Calculated properties

| Crystal | Case | Method | Remark | Bond length Pt-O [Å] | Shortest bond length Pt-Pt [Å] | Longest bond length Pt-Pt [Å] | Bond length Pt-C (to the adsorbate) [Å] |
|---|---|---|---|---|---|---|---|
| p(2×2)-O/Pt(111) (0.25 ML, fcc hollow) | surface Pt atom (bonded to O and 9 Pt, and to C of the adsorbate; 0.8 Å below the adsorbate-free surface's top heavy atom) beside the adsorbed product of the step RuCp2 → Ru(C5H5)* + C5H5*, adsorbed at an areal density of 0.94/nm² | r²SCAN+rVV10 | the program warned about the relaxation's electronic state; the product may have lower forms | 2.06 | 2.60 | 3.10 | 2.17 |